Calculated properties

TASK predicts that sodium hydrogen selenide (NaHSe) in #11 (+2.25% shear strain between [001] and [010]) has an average electron effective mass of 0.73 m_e.
r²SCAN+SOC predicts that Li2Tl2SiS6 in #9 has an average electron effective mass of 0.37 m_e.